Simulation summary

At the PET-OMat-S (machine-learned potential) level, D0a Cu₃Al (-2% biaxial strain in the (001) plane) shows an E_strained − E_unstrained of 7.053 meV atom⁻¹ and an average in-plane stress (tensile positive) of -4.951 GPa.

According to PET-OMAD-S (machine-learned potential), SiO2 (P3121) (+3.6% biaxial strain in the (0001) plane, other dimensions held) has an E_strained − E_unstrained of 8.256 meV atom⁻¹ and an average in-plane stress (tensile positive) of 2.660 GPa.